Simulation summary

Formula, System, Theory, Remark, Result
a-Ga-Zn-O (cation ratio Ga:Zn = 1:1), "O atom (neighbours Ga at 1.81 Å (which has 4 O), Ga at 1.84 Å (4 O), Zn at 2.16 Å (4 O)), defect-free, quenched sample 1, 1 eV broadening, energy scale calibrated to ZnO's measured peak", r2SCAN with a full core hole, not checked against measurements; a learned potential made the glass, "oxygen K-edge photoabsorption cross section at peak 1 of 4 0.97 Mb; peak absorption cross section at the oxygen K edge (2nd peak out of 4) 1.08 Mb; O K-edge XAS peak height (absolute cross section, 3rd of 4 peaks) 0.42 Mb; O K-edge XAS intensity at the top of peak 4 of 4 (as a cross section) 0.41 Mb"
a-In-Zn-O (cation ratio In:Zn = 1:5), "O atom (neighbours Zn at 1.84 Å (which has 3 O), Zn at 1.96 Å (4 O), Zn at 1.99 Å (3 O), Zn at 2.03 Å (4 O); 1.88 Å from the defect) at an O vacancy (charge 0; the missing O was bonded to 1 In and 4 Zn; nearest metals Zn at 1.7 Å, Zn at 1.7 Å, In at 2.3 Å, Zn at 2.3 Å and Zn at 2.4 Å), 1 eV broadening, energy scale calibrated to ZnO's measured peak", LAK with a full core hole on r2SCAN geometries, not checked against measurements; a learned potential made the glass; it may ionize in a larger cell, oxygen K-edge photoabsorption cross section at peak 1 of 2 0.47 Mb; peak absorption cross section at the oxygen K edge (2nd peak out of 2) 0.94 Mb
a-Ga-Zn-O (cation ratio Ga:Zn = 1:2), "O atom (neighbours Zn at 1.85 Å (which has 3 O), Ga at 1.87 Å (4 O), Ga at 1.91 Å (4 O); 1.99 Å from the defect) at an O vacancy (charge +2; the missing O was bonded to 1 Ga and 2 Zn; nearest metals Zn at 1.8 Å, Ga at 1.9 Å, Zn at 2.2 Å, Ga at 3.1 Å and Zn at 3.4 Å), 1 eV broadening, energy scale calibrated to ZnO's measured peak", r2SCAN with half a core hole, not checked against measurements; a learned potential made the glass; includes a lasting rearrangement of the glass, oxygen K-edge photoabsorption cross section at peak 1 of 2 0.79 Mb; peak absorption cross section at the oxygen K edge (2nd peak out of 2) 1.22 Mb
amorphous InGaZnO_x (In/Ga/Zn molar ratio 1/4/1), "O atom (neighbours Ga at 1.83 Å (which has 4 O), Ga at 1.92 Å (4 O), Ga at 2.15 Å (5 O)), defect-free, quenched sample 2, 1 eV broadening, energy scale calibrated to ZnO's measured peak", r2SCAN with a full core hole, not checked against measurements; a learned potential made the glass, "oxygen K-edge photoabsorption cross section at peak 1 of 4 1.08 Mb; peak absorption cross section at the oxygen K edge (2nd peak out of 4) 1.07 Mb; O K-edge XAS peak height (absolute cross section, 3rd of 4 peaks) 0.64 Mb; O K-edge XAS intensity at the top of peak 4 of 4 (as a cross section) 0.35 Mb"
amorphous InGaZnO4 of low density (4.75 g/cm³), "O atom (of a hydroxyl; neighbours Ga at 1.97 Å (which has 4 O), In at 2.14 Å (5 O), Zn at 2.47 Å (4 O); H at 0.981 Å; 0.98 Å from the defect) at interstitial H (charge +1; as a hydroxyl; nearest metals Ga at 2.4 Å, In at 2.7 Å, Zn at 2.9 Å, In at 2.9 Å and Zn at 3.2 Å), 1 eV broadening, energy scale calibrated to ZnO's measured peak", r2SCAN with half a core hole, not checked against measurements; a learned potential made the glass, O K-edge XAS cross section at the maximum of the sole peak 1.91 Mb
amorphous Ga-Zn oxide (Ga:Zn = 2:1), "O atom (of a hydroxyl; neighbours Ga at 1.88 Å (which has 4 O), Ga at 1.93 Å (5 O); H at 0.973 Å; 0.97 Å from the defect) at interstitial H (charge +1; as a hydroxyl; nearest metals Ga at 2.5 Å, Ga at 2.6 Å, Ga at 2.7 Å, Zn at 2.9 Å and Ga at 2.9 Å), 1 eV broadening, energy scale calibrated to ZnO's measured peak", LAK with a full core hole on r2SCAN geometries, not checked against measurements; a learned potential made the glass; includes a lasting rearrangement of the glass, "oxygen K-edge photoabsorption cross section at peak 1 of 3 1.33 Mb; peak absorption cross section at the oxygen K edge (2nd peak out of 3) 1.36 Mb; O K-edge XAS peak height (absolute cross section, 3rd of 3 peaks) 0.44 Mb"
amorphous Ga2O3, "O atom (neighbours Ga at 1.83 Å (which has 4 O), Ga at 1.86 Å (4 O), Ga at 1.92 Å (5 O)), defect-free, quenched sample 5, 1 eV broadening, energy scale calibrated to ZnO's measured peak", LAK with a full core hole on r2SCAN geometries, not checked against measurements; a learned potential made the glass, oxygen K-edge photoabsorption cross section at peak 1 of 2 1.30 Mb; peak absorption cross section at the oxygen K edge (2nd peak out of 2) 1.13 Mb
amorphous InGaZnO_x (In/Ga/Zn molar ratio 2/1/3), "O atom (neighbours Zn at 2.00 Å (which has 4 O), In at 2.09 Å (5 O), In at 2.10 Å (5 O), Zn at 2.14 Å (5 O)), defect-free, quenched sample 7, 1 eV broadening, energy scale calibrated to ZnO's measured peak", r2SCAN with half a core hole, not checked against measurements; a learned potential made the glass, "oxygen K-edge photoabsorption cross section at peak 1 of 3 1.03 Mb; peak absorption cross section at the oxygen K edge (2nd peak out of 3) 0.99 Mb; O K-edge XAS peak height (absolute cross section, 3rd of 3 peaks) 0.70 Mb"
amorphous InGaZnO_x (In/Ga/Zn molar ratio 1/3/6), "O atom (neighbours Zn at 1.86 Å (which has 4 O), Zn at 1.87 Å (4 O), Zn at 1.93 Å (4 O)), defect-free, quenched sample 8, 1 eV broadening, energy scale calibrated to ZnO's measured peak", r2SCAN with half a core hole, not checked against measurements; a learned potential made the glass, oxygen K-edge photoabsorption cross section at peak 1 of 2 1.22 Mb; peak absorption cross section at the oxygen K edge (2nd peak out of 2) 0.59 Mb
a-In-Ga-O (cation ratio In:Ga = 1:2), "O atom (neighbours Ga at 1.81 Å (which has 4 O), In at 2.05 Å (5 O), In at 2.22 Å (7 O)), defect-free, quenched sample 6, 1 eV broadening, energy scale calibrated to ZnO's measured peak", r2SCAN with half a core hole, not checked against measurements; a learned potential made the glass, "oxygen K-edge photoabsorption cross section at peak 1 of 4 0.98 Mb; peak absorption cross section at the oxygen K edge (2nd peak out of 4) 0.80 Mb; O K-edge XAS peak height (absolute cross section, 3rd of 4 peaks) 0.91 Mb; O K-edge XAS intensity at the top of peak 4 of 4 (as a cross section) 0.42 Mb"
amorphous In-Ga-Zn oxide (In:Ga:Zn = 3:1:1), "O atom (neighbours Ga at 1.91 Å (which has 4 O), Zn at 2.05 Å (4 O), In at 2.27 Å (5 O), In at 2.32 Å (5 O); 2.73 Å from the defect) at an O vacancy (charge 0; the missing O was bonded to 3 In; nearest metals In at 1.7 Å, In at 1.9 Å, In at 2.0 Å, In at 3.6 Å and Zn at 3.7 Å), 1 eV broadening, energy scale calibrated to ZnO's measured peak", r2SCAN with half a core hole, not checked against measurements; a learned potential made the glass, "oxygen K-edge photoabsorption cross section at peak 1 of 3 1.16 Mb; peak absorption cross section at the oxygen K edge (2nd peak out of 3) 0.86 Mb; O K-edge XAS peak height (absolute cross section, 3rd of 3 peaks) 0.42 Mb"
amorphous In-Ga-Zn oxide (In:Ga:Zn = 4:1:1), "O atom (neighbours Zn at 1.93 Å (which has 4 O), In at 2.11 Å (6 O), In at 2.15 Å (5 O), In at 2.53 Å (4 O); 3.1 Å from the defect) at an O vacancy (charge 0; the missing O was bonded to 4 In; nearest metals In at 1.8 Å, In at 2.1 Å, In at 2.2 Å, In at 2.8 Å and In at 3.5 Å), 1 eV broadening, energy scale calibrated to ZnO's measured peak", LAK with a full core hole on r2SCAN geometries, not checked against measurements; a learned potential made the glass; includes a lasting rearrangement of the glass, "oxygen K-edge photoabsorption cross section at peak 1 of 4 0.99 Mb; peak absorption cross section at the oxygen K edge (2nd peak out of 4) 0.69 Mb; O K-edge XAS peak height (absolute cross section, 3rd of 4 peaks) 0.60 Mb; O K-edge XAS intensity at the top of peak 4 of 4 (as a cross section) 0.37 Mb"
amorphous In-Ga-Zn oxide (In:Ga:Zn = 4:2:3), "O atom (neighbours Ga at 1.89 Å (which has 4 O), Zn at 1.97 Å (4 O), In at 2.13 Å (5 O), In at 2.21 Å (5 O); 2.91 Å from the defect) at an O vacancy (charge +2; the missing O was bonded to 1 In, 1 Ga and 2 Zn; nearest metals Zn at 2.1 Å, In at 2.5 Å, Ga at 2.6 Å, Zn at 2.7 Å and Zn at 3.5 Å), 1 eV broadening, energy scale calibrated to ZnO's measured peak", LAK with a full core hole on r2SCAN geometries, not checked against measurements; a learned potential made the glass; includes a lasting rearrangement of the glass, O K-edge XAS cross section at the maximum of the sole peak 1.24 Mb
amorphous In-Ga oxide (In:Ga = 1:5), "mean spectrum of 8 random O atoms, defect-free, quenched sample 5, 1 eV broadening, energy scale calibrated to ZnO's measured peak", LAK with a full core hole on r2SCAN geometries, not checked against measurements; a learned potential made the glass, oxygen K-edge photoabsorption cross section at peak 1 of 2 1.12 Mb; peak absorption cross section at the oxygen K edge (2nd peak out of 2) 0.81 Mb
a-In-Zn-O (cation ratio In:Zn = 1:1), "O atom (neighbours Zn at 1.95 Å (which has 4 O), Zn at 2.00 Å (5 O), In at 2.20 Å (6 O), In at 2.35 Å (6 O)), defect-free, quenched sample 6, 1 eV broadening, energy scale calibrated to ZnO's measured peak", LAK with a full core hole on r2SCAN geometries, not checked against measurements; a learned potential made the glass, "oxygen K-edge photoabsorption cross section at peak 1 of 3 1.17 Mb; peak absorption cross section at the oxygen K edge (2nd peak out of 3) 0.60 Mb; O K-edge XAS peak height (absolute cross section, 3rd of 3 peaks) 0.48 Mb"
amorphous In-Ga-Zn oxide (In:Ga:Zn = 2:3:1), "O atom (neighbours Ga at 1.89 Å (which has 4 O), Zn at 2.11 Å (5 O), In at 2.19 Å (6 O), In at 2.43 Å (5 O)), defect-free, quenched sample 5, 1 eV broadening, energy scale calibrated to ZnO's measured peak", LAK with a full core hole on r2SCAN geometries, not checked against measurements; a learned potential made the glass, "oxygen K-edge photoabsorption cross section at peak 1 of 3 0.87 Mb; peak absorption cross section at the oxygen K edge (2nd peak out of 3) 0.76 Mb; O K-edge XAS peak height (absolute cross section, 3rd of 3 peaks) 0.62 Mb"
a-Ga-Zn-O (cation ratio Ga:Zn = 5:1), "O atom (of a hydroxyl; neighbours Ga at 1.82 Å (which has 4 O), Ga at 1.97 Å (6 O); H at 0.979 Å; 0.98 Å from the defect) at interstitial H (charge +1; as a hydroxyl; nearest metals Ga at 2.3 Å, Ga at 2.4 Å, Ga at 2.5 Å, Ga at 2.5 Å and Ga at 3.1 Å), 1 eV broadening, energy scale calibrated to ZnO's measured peak", LAK with a full core hole on r2SCAN geometries, not checked against measurements; a learned potential made the glass, oxygen K-edge photoabsorption cross section at peak 1 of 2 1.43 Mb; peak absorption cross section at the oxygen K edge (2nd peak out of 2) 0.66 Mb